{"formula": "amorphous Ga-Zn oxide (Ga:Zn = 1:2)", "case": "O atom (of a hydroxyl; neighbours Zn at 2.05 Å (which has 3 O), Zn at 2.08 Å (5 O), Zn at 2.16 Å (5 O); H at 0.968 Å; 0.97 Å from the defect) at interstitial H (charge -1; as a hydroxyl; nearest metals Zn at 2.2 Å, Zn at 2.4 Å, Zn at 2.4 Å, Zn at 2.4 Å and Zn at 2.7 Å)", "xc": "HSE06 on r2SCAN geometries", "remark": "such values missed their lab check; a learned potential made the glass; metals trap two of the electrons, and in HSE06 such forms are almost never as stable as charge +1; includes a lasting rearrangement of the glass", "oxygen-17 quadrupolar coupling C_Q [MHz]": -6.80, "quadrupole asymmetry parameter η": 0.24}
{"formula": "a-In–Ga–Zn–O with cation ratio In:Ga:Zn = 1:4:1", "case": "O atom (bonded to 3 Ga at 1.85 to 1.99 Å), no defects, quench #5", "xc": "DFT-r2SCAN", "remark": "such values missed their lab check; a learned potential made the glass", "oxygen-17 quadrupolar coupling C_Q [MHz]": 4.79, "quadrupole asymmetry parameter η": 0.26}